According to r²SCAN molecular dynamics, the recoil ejection of Br from the surface of initially clean Al(110) with 4.4 Br atoms added per nm² (kick along the outward normal to the Br atom, which has 1 Br-Al bond to the surface and is outermost, 0.90 nm² cell at 0 K) (remark: this method missed its lab check on differences between elements' cohesive energies; from the kinematics of one elastic head-on hit from behind, so not a sputtering threshold) has a minimum He projectile energy E_min for the threshold recoil of 20.7 eV, a minimum Ne projectile energy E_min for the threshold recoil of 5.85 eV, a minimum Ar projectile energy E_min for the threshold recoil of 4.24 eV, a minimum Kr projectile energy E_min for the threshold recoil of 3.77 eV, a minimum Xe projectile energy E_min for the threshold recoil of 4.01 eV and a threshold electron energy for knock-on ejection of 123 keV.

According to r²SCAN molecular dynamics, the recoil ejection of Zn from the surface of reconstructed variant of OH-bearing amorphous InGaZnO4 (kick along the outward normal to the Zn atom, which has 4 Zn-O bonds to the surface and lies 1.66 Å below the highest atom, 1.16 nm² cell at 0 K) (remark: not checked against measurements; may be off, as the trajectory didn't conserve energy well; it passes close to another atom; a learned potential made the glass; from the kinematics of one elastic head-on hit from behind, so not a sputtering threshold) has a minimum He projectile energy E_min for the threshold recoil of 67.1 eV, a minimum Ne projectile energy E_min for the threshold recoil of 20.3 eV, a minimum Ar projectile energy E_min for the threshold recoil of 15.5 eV, a minimum Kr projectile energy E_min for the threshold recoil of 14.8 eV, a minimum Xe projectile energy E_min for the threshold recoil of 16.4 eV and a threshold electron energy for knock-on ejection of 329 keV.

According to r²SCAN molecular dynamics, the recoil ejection of O from the surface of initially clean Cu(111) with 1.5 O atoms added per nm² (kick along the outward normal to the O atom, which has 3 O-Cu bonds to the surface and is outermost, 0.66 nm² cell at 0 K) (remark: this method missed its lab check on differences between elements' cohesive energies; may be off, as the trajectory didn't conserve energy well; from the kinematics of one elastic head-on hit from behind, so not a sputtering threshold) has a minimum He projectile energy E_min for the threshold recoil of 7.64 eV, a minimum Ne projectile energy E_min for the threshold recoil of 4.96 eV, a minimum Ar projectile energy E_min for the threshold recoil of 5.99 eV, a minimum Kr projectile energy E_min for the threshold recoil of 9.08 eV, a minimum Xe projectile energy E_min for the threshold recoil of 12.6 eV and a threshold electron energy for knock-on ejection of 34.5 keV.

At the r²SCAN molecular dynamics level, the recoil ejection of F from the surface of Mo(110), with half a layer of O in threefold hollows (2×1), then modified (added F: 3.6 per nm²) (kick along the outward normal to the F atom, which has 3 F-Mo bonds to the surface and is outermost, 1.12 nm² cell at 0 K) (remark: this method missed its lab check on differences between elements' cohesive energies; from the kinematics of one elastic head-on hit from behind, so not a sputtering threshold) shows a minimum He projectile energy E_min for the threshold recoil of 8.92 eV, a minimum Ne projectile energy E_min for the threshold recoil of 5.13 eV, a minimum Ar projectile energy E_min for the threshold recoil of 5.87 eV, a minimum Kr projectile energy E_min for the threshold recoil of 8.51 eV, a minimum Xe projectile energy E_min for the threshold recoil of 11.6 eV and a threshold electron energy for knock-on ejection of 42.6 keV.